Simulation summary

HSE06 on r2SCAN geometries predicts that a Zn atom (bonded to 4 O; 3.61 Å from the defect) at interstitial H (charge +1; as a hydroxyl; nearest metals Zn at 2.5 Å, In at 2.6 Å, In at 2.6 Å, In at 2.7 Å and Ga at 2.9 Å) in underdense amorphous InGaZnO4 of density 5.53 g/cm³ (remark: such values missed their lab check; a learned potential made the glass) has a quadrupole coupling C_Q of ⁶⁷Zn of 21.4 MHz.
HSE06 on r2SCAN geometries predicts that a Zn atom (bonded to 4 O; 2.58 Å from the defect) at interstitial H (charge -1; as a hydroxyl; nearest metals Zn at 2.4 Å, Zn at 2.5 Å, Zn at 2.6 Å, In at 2.8 Å and Zn at 3.1 Å) in amorphous mixed oxide of indium, gallium and zinc in the atomic proportions 1:1:2 (remark: such values missed their lab check; a learned potential made the glass; it may ionize in a larger cell; metals trap two of the electrons, and in HSE06 such forms are almost never as stable as charge +1) has a quadrupole coupling C_Q of ⁶⁷Zn of -28.8 MHz.
LAK on r2SCAN geometries gives a Zn atom (bonded to 4 O; 3.69 Å from the defect) at an O vacancy (charge 0; the missing O was bonded to 2 Ga and 1 Zn; nearest metals Ga at 1.4 Å, Zn at 1.8 Å, Ga at 2.1 Å, Ga at 3.3 Å and Zn at 3.3 Å) in amorphous Ga-Zn mixed oxide with a molar Ga-to-Zn ratio of 1:1 (remark: such values missed their lab check; a learned potential made the glass) a quadrupole coupling C_Q of ⁶⁷Zn of 23.9 MHz.
HSE06 on r2SCAN geometries gives a Zn atom (bonded to 4 O at 1.93 to 2.02 Å) in amorphous mixed oxide of indium, gallium and zinc in the atomic proportions 5:1:6 (defect-free, quenched sample 1) (remark: such values missed their lab check; a learned potential made the glass; the sign means little, as η is near 1) a quadrupole coupling C_Q of ⁶⁷Zn of -15.0 MHz.
HSE06 on r2SCAN geometries predicts that a Zn atom (bonded to 4 O at 1.96 to 2.03 Å) (the lower in coupling of 2 such) in amorphous In-Zn mixed oxide with a molar In-to-Zn ratio of 1:3 (defect-free, quenched sample 4) (remark: such values missed their lab check; a learned potential made the glass) has a quadrupole coupling C_Q of ⁶⁷Zn of 9.3 MHz.
HSE06 on r2SCAN geometries predicts that a Zn atom (bonded to 5 O; 3.73 Å from the defect) at an O vacancy holding one H (charge -1; as H on metal; the missing O was bonded to 2 Ga and 1 Zn; nearest metals Ga at 1.3 Å, Ga at 2.0 Å, Zn at 2.1 Å, Ga at 3.1 Å and Ga at 3.3 Å) in amorphous Ga-Zn oxide (Ga:Zn = 2:1) (remark: such values missed their lab check; a learned potential made the glass; metals trap two of the electrons, and in HSE06 such forms are almost never as stable as charge +1) has a quadrupole coupling C_Q of ⁶⁷Zn of 25.8 MHz.
r2SCAN with semicore states predicts that a Zn atom (bonded to 4 O at 1.92 to 2.07 Å) in amorphous mixed oxide of indium, gallium and zinc in the atomic proportions 4:2:3 (defect-free, quenched sample 5) (remark: such values missed their lab check; a learned potential made the glass) has a quadrupole coupling C_Q of ⁶⁷Zn of -25.1 MHz.
r2SCAN gives a Zn atom (bonded to 4 O; 2.71 Å from the defect) at interstitial H (charge -1; as a hydroxyl; nearest metals Ga at 2.3 Å, Zn at 2.4 Å, Zn at 2.7 Å, Zn at 2.8 Å and In at 3.0 Å) in amorphous mixed oxide of indium, gallium and zinc in the atomic proportions 1:3:6 (remark: such values missed their lab check; a learned potential made the glass; metals trap two of the electrons, and in HSE06 such forms are almost never as stable as charge +1) a quadrupole coupling C_Q of ⁶⁷Zn of 26.7 MHz and a field-gradient asymmetry η of 0.77.
HSE06 on r2SCAN geometries predicts that a Zn atom (bonded to 4 O; 3.08 Å from the defect) at an O vacancy holding two H (charge 0; as two H on metals; the missing O was bonded to 1 Ga and 3 Zn; nearest metals Zn at 1.6 Å, Ga at 1.9 Å, Zn at 1.9 Å, Zn at 3.0 Å and Zn at 3.2 Å) in amorphous Ga-Zn mixed oxide with a molar Ga-to-Zn ratio of 1:2 (remark: such values missed their lab check; a learned potential made the glass) has a quadrupole coupling C_Q of ⁶⁷Zn of 37.5 MHz.
LAK on r2SCAN geometries predicts that a Zn atom (bonded to 4 O; 2.88 Å from the defect) at interstitial H (charge +1; as a hydroxyl; nearest metals In at 2.6 Å, In at 2.7 Å, In at 2.7 Å, Zn at 2.9 Å and Ga at 3.0 Å) in amorphous In-Ga-Zn oxide (In:Ga:Zn = 3:1:2) (remark: such values missed their lab check; a learned potential made the glass; the structure isn't a minimum in HSE06) has a quadrupole coupling C_Q of ⁶⁷Zn of 22.5 MHz.
LAK on r2SCAN geometries gives a Zn atom (bonded to 5 O; 2.52 Å from the defect) at interstitial H (charge -1; as a hydroxyl; nearest metals Zn at 2.5 Å, Zn at 2.5 Å, Zn at 2.6 Å, In at 2.7 Å and In at 2.7 Å) in amorphous mixed oxide of indium, gallium and zinc in the atomic proportions 2:1:3 (remark: such values missed their lab check; a learned potential made the glass; metals trap two of the electrons, and in HSE06 such forms are almost never as stable as charge +1; includes a lasting rearrangement of the glass) a quadrupole coupling C_Q of ⁶⁷Zn of 14.2 MHz.
r2SCAN gives a Zn atom (bonded to 4 O; 3.55 Å from the defect) at an O vacancy holding two H (charge +2; as one H on metal and a hydroxyl; the missing O was bonded to 2 Ga and 1 Zn; nearest metals Ga at 1.9 Å, Ga at 2.0 Å, Zn at 2.9 Å, Ga at 3.3 Å and Ga at 3.3 Å) in amorphous In-Ga-Zn oxide (In:Ga:Zn = 1:3:2) (remark: such values missed their lab check; a learned potential made the glass) a quadrupole coupling C_Q of ⁶⁷Zn of -34.0 MHz and a field-gradient asymmetry η of 0.34.
r2SCAN gives a Zn atom (bonded to 4 O; 3.61 Å from the defect) at interstitial H (charge -1; as H on metal; nearest metals Zn at 1.6 Å, Zn at 1.7 Å, Zn at 2.7 Å, Zn at 2.8 Å and In at 2.8 Å) in amorphous In-Zn mixed oxide with a molar In-to-Zn ratio of 1:5 (remark: such values missed their lab check; a learned potential made the glass; usually not the lowest form at this charge) a quadrupole coupling C_Q of ⁶⁷Zn of 24.5 MHz and a field-gradient asymmetry η of 0.88.
HSE06 on r2SCAN geometries predicts that a Zn atom (bonded to 4 O at 1.91 to 2.08 Å) (the lower in coupling of 2 such) in amorphous In-Zn mixed oxide with a molar In-to-Zn ratio of 1:2 (defect-free, quenched sample 2) (remark: such values missed their lab check; a learned potential made the glass) has a quadrupole coupling C_Q of ⁶⁷Zn of -24.2 MHz.
LAK on r2SCAN geometries gives a Zn atom (bonded to 4 O; 3.04 Å from the defect) at an O vacancy holding one H (charge -1; as H on metal; the missing O was bonded to 3 Ga; nearest metals Ga at 1.4 Å, Zn at 2.0 Å, Ga at 2.3 Å, Zn at 3.0 Å and Ga at 3.2 Å) in amorphous mixed oxide of indium, gallium and zinc in the atomic proportions 1:2:1 (remark: such values missed their lab check; a learned potential made the glass; metals trap two of the electrons, and in HSE06 such forms are almost never as stable as charge +1) a quadrupole coupling C_Q of ⁶⁷Zn of -20.1 MHz.
HSE06 on r2SCAN geometries gives a Zn atom (neighbours O at 1.96, 2.02 and 2.08 Å; H at 1.68 Å; nearest metal Zn at 2.79 Å; 1.68 Å from the defect) at an O vacancy holding one H (charge +1; as H on metal; the missing O was bonded to 4 In and 1 Zn; nearest metals Zn at 1.9 Å, In at 2.4 Å, In at 2.6 Å, In at 2.8 Å and In at 2.8 Å) in amorphous In-Zn mixed oxide with a molar In-to-Zn ratio of 5:1 (remark: such values missed their lab check; a learned potential made the glass) a quadrupole coupling C_Q of ⁶⁷Zn of 21.0 MHz and a field-gradient asymmetry η of 0.53.